1. Ga2S2Te (I41md), +0.5% uniaxial strain along [100]: HSE06 (remark: doubtful: the cell may not be fully relaxed) mean nearest-neighbor separation 2.350 Å, minimum distance from Ga to its nearest neighbors 2.298 Å, distance from gallium to the furthest atom in its first coordination sphere 2.563 Å, average transverse strain -0.027 %
2. ZnO (Pm-3m): r2SCAN (remark: doubtful) mean nearest-neighbor separation 2.296 Å
3. LaScO3 (Imma), on the lattice of LaYO3: r2SCAN mean nearest-neighbor separation 2.255 Å, mean Sc-site bond distance (CN = 6) 2.219 Å
4. NbVF6 (I4/mmm), +2% biaxial strain in the (110) plane, other dimensions held: PBEsol mean nearest-neighbor separation 2.002 Å, minimum distance from Nb to its nearest neighbors 1.990 Å, distance from niobium to the furthest atom in its first coordination sphere 2.021 Å
5. FeN (I4/mmm): PBEsol (remark: doubtful) mean nearest-neighbor separation 2.009 Å
6. Rb2SiH6 (Fm-3m), -3% biaxial strain in the (111) plane, other dimensions held: HSE06 mean nearest-neighbor separation 1.873 Å, minimum distance from Rb to its nearest neighbors 2.825 Å, distance from rubidium to the furthest atom in its first coordination sphere 2.886 Å
7. Rb2NiBrCl2I (Amm2), on the lattice of Rb2PdBrCl2I: HSE06 mean nearest-neighbor separation 2.626 Å, mean Ni-site bond distance (CN = 4) 2.326 Å
8. Ti2ZnN (P63/mmc), +1.12% shear strain between [0001] and [11-20]: r2SCAN mean nearest-neighbor separation 2.249 Å, minimum distance from Zn to its nearest neighbors 2.787 Å, distance from zinc to the furthest atom in its first coordination sphere 3.008 Å
9. C8H6S2 (P21/c), +1.2% shear strain between [001] and [010]: r²SCAN+D3(BJ) mean nearest-neighbor separation 1.197 Å, minimum distance from C to its nearest neighbors 1.078 Å, distance from carbon to the furthest atom in its first coordination sphere 1.438 Å
10. Be2Zn3S3Te2 (R3m), +3.6% shear strain between [0001] and [1-100]: HSE06 mean nearest-neighbor separation 2.301 Å, minimum distance from Be to its nearest neighbors 2.074 Å, distance from beryllium to the furthest atom in its first coordination sphere 2.417 Å
11. NbCdI4 (C2/m), on the lattice of VCdI4: r²SCAN+D3(BJ) (remark: doubtful: the cells may be in different spin or electronic states, so their differences needn't come from the stated change) mean nearest-neighbor separation 2.858 Å, mean Nb-site bond distance (CN = 6) 2.864 Å
12. Co2Cu2Ni3 (R3m), on the lattice of Co2Pd2Ni3: PBEsol mean nearest-neighbor separation 2.515 Å, mean Cu-site bond distance (CN = 12) 2.582 Å